Formula, Symmetry, Theory, Result
Ti6TaAlC4, "P-6m2, no. 187", DFT-r2SCAN, V/N 12.8 Å^3/atom
ZnPSe3, R-3, rVV10, bulk modulus B 32 GPa